First-principles data

crystal	symmetry	case	method	density of electronic states g(E) within roughly 0.4 eV on either side of the Fermi level [states/eV per atom]
Ti5TaSb2	P-4m2	-	optB88-vdW	1.392
Ga2Al3	R-3m	neutral Al interstitial, 65-atom cell	HSE06	0.320
BaRh3B2	P6/mmm	-	PBEsol	0.305
HfNb2Se6	-	point defect Sb_Nb in a sheet, 1 out of 6	HISS	0.254
TaNb3Co4	Pm	-	vdW-DF2	0.830
MgAu14Cu	P4/mmm	point defect Zn_Au (site 4 of 5), 1 out of 28	vdW-DF2	0.297
Rh2AgSe4	I41/amd	point defect Ag_Rh^0, calculated in a cell of 28 atoms	r2SCAN+rVV10	0.536
Sr4SnP	P4/mmm	neutral P vacancy, 24-atom cell	r2SCAN	0.460